Simulation summary

formula	space group	system	method	remark	result	experimental value
Zr₂Ti₂VN₅	No. 44	-	r2SCAN meta-GGA	doubtful: it includes the strain energy of another functional's geometry	enthalpy of formation -1.74 eV per atom	-
Ru2Ir	P-3m1	(0001) surface, 6.6 Å film	WC	-	average DOS within approximately ±0.2 eV of the Fermi level 0.998 states/eV per atom	-
ordered WS₀.₅Se₁.₅	No. 12	2D form, 1-layer	rev-vdW-DF2	-	hole effective mass (harmonic mean over directions) 0.457 m_0	-
Sr2GaSbO6	I4/m	-	r2SCAN meta-GGA	-	a-axis length 5.535 angstrom; lattice constant c 7.961 angstrom; density 6.300 g/cm3; average nearest-neighbor distance ⟨d_NN⟩ 2.103 angstrom; minimum distance between any two atoms 1.975 angstrom	a = 7.88 Å (tetragonal), density 6.22 g/cm³ (tetragonal)
PdTa₂S₄Te₂	No. 8	-	PBE+D3(BJ)	-	V/N 20.9 Å3/atom	-
NiCuAl2	P4/mmm	-	DFT (PBE)	-	a-axis length 2.928 angstrom; lattice constant c 5.919 angstrom	-
HfMoCN	P3m1	neutral Mo vacancy, 36-atom cell, from the pure elements	DFT-LDA	-	formation energy 5.51 eV	-
zinc-blende Sn₀.₅Si₀.₅	-	-	DFT (PBEsol)	-	Θ_D (elastic) 320.3 K	-
Ca₂SnHfO₆	No. 99	-	DFT (PBE)	-	theoretical energy gap 3.10 eV	-
Sn₂PtS₃Se₃	No. 8	-	DFT (PBE)	-	effective mass of electrons 0.74 m_0	-
ordered GeS₀.₄Te₀.₆(010) surface	No. 8	8.0 Å thick	DFT (PBEsol)	-	specific surface energy 0.32 J/m²	-
Si₄Ge₃C	No. 215	substitutional In on the Si site (In_Si), 1 of 16 replaced	SCAN	-	average DOS within approximately ±0.4 eV of the Fermi level 0.150 states/eV per atom	-
WS₂	-	2D form	optB88-vdW	-	ionisation energy 5.75 eV	-
PtS2	P-3m1	neutral S-on-Pt antisite, 27-atom cell, S-rich	optB86b-vdW	doubtful: it includes the strain energy of another functional's geometry	formation energy 0.56 eV	-
ordered HfTa₁.₅Nb₁.₅C₄	No. 8	-	r2SCAN meta-GGA	-	a-axis length 20.91 angstrom; b 3.191 angstrom; lattice constant c 5.522 angstrom; conventional unit cell angle β 95.08 deg	-
GeSb₂Se₄	No. 160	-	rev-vdW-DF2	-	a-axis length 4.021 angstrom; lattice constant c 38.97 angstrom; density 5.768 g/cm3; average nearest-neighbor distance ⟨d_NN⟩ 2.793 angstrom; average layer-to-layer distance 12.99 angstrom	-